Simulation summary

BaMnO4 in I41/amd; r²SCAN; calculated band gap: 0.0 eV
Sr4Ta2O9 in P-3m1; GGA-PBE; cell volume per atom: 16 Å³ per atom